When Hf4RhCu [No. 123] is calculated with r²SCAN, the average QTAIM charge of Hf is 0.79 e, the average QTAIM charge of Rh is -1.67 e and the average QTAIM charge of Cu is -1.17 e.